Computed values

Within PET-OMat-S (machine-learned potential), the GeO2(100) surface (P4_32_12) (7.5 Å film) is found to have a surface energy σ of 0.4 J/m^2.

the In3NPSb(11-20) surface (P3m1) (6.1 Å film) was studied in PBEsol, where its surface energy σ equals 0.4 J/m^2.